Simulation summary

When Ni1 P1 (Cmcm, No. 63) is calculated with HSE06, the frequency of the lowest Γ-point optical mode (negative values denote imaginary frequencies) is 84.39 cm^-1. We ran PBEsol on Cu1 P2 Zr6 (P-62m, No. 189) and found that its frequency of the lowest Γ-point optical mode (negative values denote imaginary frequencies) is 117.0 cm^-1, its basal-plane resistivity due to electron-phonon scattering at 300 K is 97.41 micro-ohm cm, its ρc (phonon-limited, 300 K) is 42.14 micro-ohm cm, its total EPC strength λ is 0.582 and its electron MFP at 300 K is 2.319 nm. When Ca1 O4 W1 (P2/c, No. 13) ((100) biaxial strain, ε = +1.6%) is calculated with PBEsol, the frequency of the lowest Γ-point optical mode (negative values denote imaginary frequencies) is 71.12 cm^-1, the ε∞ (isotropic average) is 4.193 and the directionally averaged long-wavelength refractive index is 2.048. When unstrained Ca1 O4 W1 (scheelite, I41/a) is measured, the electronic permittivity is 3.65 (in the basal plane). When unstrained Ca1 O4 W1 (tetragonal, I41/a) is measured, the refractive index is 1.92 (anisotropic). We ran PBEsol on Al1 Mo1 Ni1 Ti1 (F-43m, No. 216) and found that its frequency of the lowest Γ-point optical mode (negative values denote imaginary frequencies) is 182.6 cm^-1, its total EPC strength λ is 0.860 and its electron MFP at 300 K is 1.638 nm. We ran r2SCAN on Ga3AlSb4 (Amm2) and found that its frequency of the lowest Γ-point optical mode (negative values denote imaginary frequencies) is 45.97 cm^-1, its average κL at 300 K is 35.52 W/m·K and its average lattice thermal conductivity of the isotopically pure crystal at 300 K is 36.25 W/m·K. We ran EAM (force field) on Au2 Co2 Mo1 (P-3m1, No. 164) and found that its frequency of the lowest Γ-point optical mode (negative values denote imaginary frequencies) is 38.52 cm^-1. We ran PBEsol on Nb2TiC3 (Immm) and found that its frequency of the lowest Γ-point optical mode (negative values denote imaginary frequencies) is 192.4 cm^-1, its total EPC strength λ is 0.573 and its electron MFP at 300 K is 5.641 nm. When cristobalite-type PNO (I2_12_12_1, No. 24) (uniaxial strain ε = -0.8% along [100]) is calculated with r2SCAN, the frequency of the lowest Γ-point optical mode (negative values denote imaginary frequencies) is 231.9 cm^-1, the ε∞ (isotropic average) is 3.054 and the directionally averaged long-wavelength refractive index is 1.748. We ran PBEsol on Al1 Ga2 Ni2 (P-3m1, No. 164) ((0001) biaxial strain, ε = +1%) and found that its frequency of the lowest Γ-point optical mode (negative values denote imaginary frequencies) is 142.8 cm^-1. We ran sX-LDA on Cl4 Pb1 (I-42m, No. 121) and found that its frequency of the lowest Γ-point optical mode (negative values denote imaginary frequencies) is 58.05 cm^-1. We ran PBEsol on Al3 N2 P1 (P3m1, No. 156) ([0001], [11-20] shear strain component = +1.5%) and found that its frequency of the lowest Γ-point optical mode (negative values denote imaginary frequencies) is 64.17 cm^-1. When BeCd3TeS3 (R3m) is calculated with HSE12, the frequency of the lowest Γ-point optical mode (negative values denote imaginary frequencies) is 49.08 cm^-1. We ran PBEsol on As2 Be1 Cs4 (R-3m, No. 166) and found that its frequency of the lowest Γ-point optical mode (negative values denote imaginary frequencies) is 31.82 cm^-1. When Pt2Mo-type VNi2 ((010) biaxial strain, ε = +0.8%) is calculated with r2SCAN, the frequency of the lowest Γ-point optical mode (negative values denote imaginary frequencies) is 192.4 cm^-1. When Cs1 F2 O2 (C2/m, No. 12) (using the RbO2F2 cell parameters) is calculated with AM05 (remark: doubtful: it relaxed to a cell whose proportions differ from the given one's by over 8%), the frequency of the lowest Γ-point optical mode (negative values denote imaginary frequencies) is -76.34 cm^-1. We ran rVV10 on As2 Ga2 S1 Te5 (R3m, No. 160) and found that its frequency of the lowest Γ-point optical mode (negative values denote imaginary frequencies) is -43.28 cm^-1. When Mo4 Ta1 W1 (Cmmm, No. 65) ((010) biaxial strain, ε = -3%) is calculated with EAM (force field), the frequency of the lowest Γ-point optical mode (negative values denote imaginary frequencies) is 132.8 cm^-1. When MgNi2Al (P4/mmm) (+2.25% uniaxial strain along [110], other dimensions held) is calculated with AM05, the frequency of the lowest Γ-point optical mode (negative values denote imaginary frequencies) is 161.6 cm^-1. We ran r2SCAN on B4N2PAs (P3m1) (+1.5% shear strain between [11-20] and [0001]) and found that its frequency of the lowest Γ-point optical mode (negative values denote imaginary frequencies) is 132.9 cm^-1. When Cd5S3Te2 (I-4m2) (-2.25% uniaxial strain along [001], other dimensions held) is calculated with r2SCAN, the frequency of the lowest Γ-point optical mode (negative values denote imaginary frequencies) is 26.04 cm^-1. We ran PBEsol on Cd1 Mg2 Te4 Zn1 (I-4, No. 82) and found that its frequency of the lowest Γ-point optical mode (negative values denote imaginary frequencies) is 44.56 cm^-1, its ε∞ (isotropic average) is 7.010, its average κL at 300 K is 5.460 W/m·K, its lattice thermal conductivity κ⊥ (normal to c) at 300 K is 5.550 W/m·K, its lattice thermal conductivity in the c direction at 300 K is 5.282 W/m·K and its average lattice thermal conductivity of the isotopically pure crystal at 300 K is 5.560 W/m·K. When Fe7 Pd2 (P-31m, No. 162) (using the Co2Fe7 cell parameters) is calculated with PBEsol (remark: doubtful: the cells may be in different spin or electronic states, so their differences needn't come from the stated change), the frequency of the lowest Γ-point optical mode (negative values denote imaginary frequencies) is 134.0 cm^-1. When hexagonal BN ([0001], [1-100] shear strain component = +4.5%) is calculated with LDA, the frequency of the lowest Γ-point optical mode (negative values denote imaginary frequencies) is 52.48 cm^-1. We ran PET-OMat-S+D3(BJ) (machine-learned potential) on Cd1 Hg1 S2 (Cm, No. 8) and found that its frequency of the lowest Γ-point optical mode (negative values denote imaginary frequencies) is 24.00 cm^-1. We ran optB86b-vdW on wurtzite CdS (P6_3mc, No. 186) (uniaxial strain ε = -0.75% along [1-100]) and found that its frequency of the lowest Γ-point optical mode (negative values denote imaginary frequencies) is 40.55 cm^-1. We ran r2SCAN on Na1 O2 Y1 (P6_3/mmc, No. 194) (uniaxial strain ∥ [11-20]: +2%, transverse dimensions constant) and found that its frequency of the lowest Γ-point optical mode (negative values denote imaginary frequencies) is 29.67 cm^-1, its ε∞ (isotropic average) is 3.336 and its directionally averaged long-wavelength refractive index is 1.826. When Al1 Co1 Ru1 (Cmcm, No. 63) ((001) biaxial strain, ε = +1.6%) is calculated with PBEsol, the frequency of the lowest Γ-point optical mode (negative values denote imaginary frequencies) is -28.89 cm^-1. We ran r2SCAN on CaLaGa4 (Imm2) and found that its frequency of the lowest Γ-point optical mode (negative values denote imaginary frequencies) is 52.39 cm^-1. We ran HSE06 on AlB2-type NbB2 (P6/mmm, No. 191) and found that its frequency of the lowest Γ-point optical mode (negative values denote imaginary frequencies) is 430.4 cm^-1. When Al5 As1 N1 P3 (Imm2, No. 44) is calculated with GFN1-xTB (tight binding), the frequency of the lowest Γ-point optical mode (negative values denote imaginary frequencies) is 61.96 cm^-1. We ran PBEsol on Zn2SnSiO6 (R3) and found that its frequency of the lowest Γ-point optical mode (negative values denote imaginary frequencies) is 110.1 cm^-1, its ε∞ (isotropic average) is 4.511, its directionally averaged long-wavelength refractive index is 2.124 and its extraordinary minus ordinary refractive index is -0.032. We ran PBEsol on La2 Mg1 Sc1 (Pmm2, No. 25) and found that its frequency of the lowest Γ-point optical mode (negative values denote imaginary frequencies) is 51.13 cm^-1.